Simulation summary

An As–B defect pair (As_{Ga}–B_{Ga}) in zinc-blende AsGa (q = +2, point group Cs) was studied in HSE06 at r2SCAN's lattice, where its B–As separation averaged over 4 neighbours of the defect's boron atom (64-site supercell, single-k-point sampling) equals 2.167 angstrom.